{"compound": "AlN(0001), with three F for every four top Al atoms", "system": "surface Al atom (bonded to 3 N, and to C of the adsorbate; 1.6 Å below the adsorbate-free surface's top heavy atom) beside reacted InMe3 (split into C2H6In (on Al and F) and CH3 (on Al)), coverage 1.00 per nm²", "method": "r²SCAN+rVV10", "remark": "the slab has an unscreened polarization field; other products may be lower", "smallest bond length d(Al–N) [Å]": 1.93, "maximum bond distance r_max(Al–N) [Å]": 1.94, "distance from surface Al to the bonded C atom of the adsorbate [Å]": 1.96}